Calculated properties

Within HSE06-D3(BJ)//r2SCAN+rVV10, the reaction O-H* + LaCp3 → O-La(C5H5)2* + CpH (LaCp3 = tris(cyclopentadienyl)lanthanum) at a full inhibitor layer of aniline (bound by aniline + OH* → C6H6N* + H2O; 4.2 per nm²), less one molecule per cell, on a-HfO2 (6.7 OH/nm²) (1.19 nm² supercell) (remark: not checked against measurements; a surface atom is drawn up, over an unknown barrier; one patch of a glass that a learned potential made) is found to have a ΔE, separated reactants → adsorbed products of 0.60 eV and a ΔE, separated reactants → separated products of 0.29 eV.

The reaction MoO2Cl2 → MoO2Cl* + Cl* at a full inhibitor layer of butanethiol (bound by BuSH + OH* → C4H9S* + H2O; 5.7 per nm²), less one molecule per cell, on Co native oxide surface model: wurtzite CoO(0001), 5.7 OH/nm², all bridging (surface cell area 1.40 nm², p = 10 Pa) was studied in transition-state theory on rev-vdW-DF2//r2SCAN+rVV10 (remark: not checked against measurements; a product has no bond to the surface, and might desorb; a surface atom is drawn up, over an unknown barrier; from a constrained structure, not a true saddle; the product can fall back, so it assumes a further step that takes 1 s; the top may be a constrained point on the way into the layer; this method nearly closes the oxide's gap; with estimated vibrations), where its log10 of the net rate per site in s⁻¹ at 250 °C, for this reaction in the absence of competing ones equals -4.7, its log10 of the net rate per site in s⁻¹ at 400 °C, for this reaction in the absence of competing ones equals -6.6 and its log10 of the net rate per site in s⁻¹ at 550 °C, for this reaction in the absence of competing ones equals -7.7.

Within transition-state theory on HSE06-D3(BJ)//r2SCAN+rVV10, the reaction [C2H3O2]* + CoCp(CO)2 → [C2H3O2]Co(C5H5)(CO)* + CO (CoCp(CO)2 = dicarbonyl(cyclopentadienyl)cobalt) at a full inhibitor layer of acetic acid (bound by AcOH + OH* → C2H3O2* + H2O; 3.4 per nm²) on amorphous SiO2 with 4.1 OH per nm² (1.45 nm² cell, gas at 10 Pa) (remark: not checked against measurements; an unconfirmed saddle; its electronic state is in doubt; one patch of a glass that a learned potential made; the slab has a lower form; with estimated vibrations) is found to have a log10 of the net rate per site in s⁻¹ at 150 °C, for this reaction in the absence of competing ones of -14.3, a log10 of the net rate per site in s⁻¹ at 250 °C, for this reaction in the absence of competing ones of -11.6 and a log10 of the net rate per site in s⁻¹ at 350 °C, for this reaction in the absence of competing ones of -9.8.

Within optB88-vdW//r2SCAN+rVV10, the reaction Ta(NtBu)(NMe2)3 → Ta(NtBu)(NMe2)2* + NMe2* (Ta(NtBu)(NMe2)3 = (tert-butylimido)tris(dimethylamido)tantalum) at a full inhibitor layer of butanethiol (bound by BuSH → C4H9S* + ½ H2; 6.1 per nm²), less one molecule per cell, on W(110) (clean surface) (1.48 nm² supercell) (remark: not checked against measurements; from a constrained structure, not a true saddle; the reference layer relaxed to a lower form) is found to have an apparent barrier (transition state vs. separated reactants) of 5.13 eV, a transition-state energy relative to the adsorbed state of 6.10 eV and an increase in TS energy caused by the inhibitor, relative to the uninhibited surface, each at its best site of 8.85 eV.

Mo(CO)6 adsorbed on a full inhibitor layer of thiophene (bound by thiophene → C4H3S* + ½ H2; 3.9 per nm²) on clean TiN(100) (1.78 nm² supercell) was studied in r2SCAN+rVV10 (remark: not checked against measurements; its electronic state is in doubt), where its molecular adsorption energy (negative if bound) equals -0.62 eV.

The reaction Ru(tmm)(CO)3 → Ru(tmm)(CO)2* + CO* (Ru(tmm)(CO)3 = tricarbonyl(trimethylenemethane)ruthenium) at a full inhibitor layer of p-toluidine (bound by toluidine → C7H8N* + ½ H2; 1.9 per nm²) on Ru(0001) (clean surface) (1.57 nm² supercell) was studied in optB88-vdW//r2SCAN+rVV10 (remark: not checked against measurements; from a constrained structure, not a true saddle; the inhibitors move aside, over an unknown barrier; the top may be a constrained point on the way into the layer), where its apparent barrier (transition state vs. separated reactants) equals 0.27 eV and its increase in TS energy caused by the inhibitor, relative to the uninhibited surface, each at its best site equals 3.42 eV.

MoO2Cl2 adsorbed on a full inhibitor layer of aniline (bound by aniline → C6H6N* + ½ H2; 3.0 per nm²) on Rh(111) (clean surface) (0.99 nm² supercell) was studied in transition-state theory on rev-vdW-DF2//r2SCAN+rVV10 (remark: not checked against measurements; its electronic state is in doubt; r2SCAN+rVV10's magnetism here may be an artefact; with estimated vibrations), where its Arrhenius activation energy for molecular desorption (400 °C) equals 0.74 eV, its log10 k_des (k_des in s⁻¹) for desorption of the intact molecule at 250 °C equals 9.8, its log10 k_des (k_des in s⁻¹) for desorption of the intact molecule at 400 °C equals 11.5 and its log10 k_des (k_des in s⁻¹) for desorption of the intact molecule at 550 °C equals 12.5.

Within transition-state theory on r2SCAN+rVV10, the reaction Ru(chd)(CO)2* + H2 → Ru(chd)(CO)(H2)* + CO on amorphous MoO3 with 4.1 OH per nm² (a model of molybdenum's native oxide), carrying the product of Ru(chd)(CO)3 → Ru(chd)(CO)2* + CO (surface cell area 1.46 nm², p = 10 Pa) (remark: not checked against measurements; an approximate top, which may be no true saddle; one patch of a glass that a learned potential made; the precursor's own reaction is doubtful; with estimated vibrations) is found to have a log10 A (s⁻¹), reaction from the adsorbed state, 250 °C of 11.3 and a log10 of the forward rate constant from the adsorbed state (s⁻¹) at 250 °C of -2.2.

HfCl4 adsorbed on a full inhibitor layer of diethyl disulfide (bound by Et2S2 → 2 C2H5S*; 2.7 per nm²), less one molecule per cell, on Cu(111) (clean surface) (surface cell area 1.48 nm², p = 10 Pa) was studied in transition-state theory on r2SCAN+rVV10 (remark: not checked against measurements; the inhibitors move aside, over an unknown barrier; the reference layer relaxed to a lower form; with estimated vibrations), where its log10(θ) at adsorption-desorption equilibrium for the intact molecule, 250 °C, reactions ignored equals 0.0.

Within transition-state theory on r2SCAN+rVV10, MoCl5 adsorbed on a full inhibitor layer of bis(dimethylamino)dimethylsilane (bound by SiMe2(NMe2)2 + H* → SiC4H12N* + C2H7N; 2.0 per nm²) on β-Si3N4(0001) with 6.0 × 10¹⁴ cm⁻² OH and 6.0 × 10¹⁴ cm⁻² NH (surface cell area 1.50 nm², p = 10 Pa) (remark: not checked against measurements; the slab has a lower form; with estimated vibrations) is found to have a log10(θ) at adsorption-desorption equilibrium for the intact molecule, 400 °C, reactions ignored of -8.6.

Within r2SCAN+rVV10, an inhibitor layer of (dimethylamino)dimethyl(3,3,3-trifluoropropyl)silane (bound by SiMe2(C2H4CF3)(NMe2) → SiC7H15NF3* + ½ H2) on Mo(110) (clean surface) (supercell area 1.54 nm², surface density 0.7 molecules per nm²) is found to have a covered area fraction (van der Waals spheres) of 0.36, a diameter of the largest opening between the molecules of 7.4 angstrom and a mean height of the topmost atoms of the molecules above the surface of 5.4 angstrom.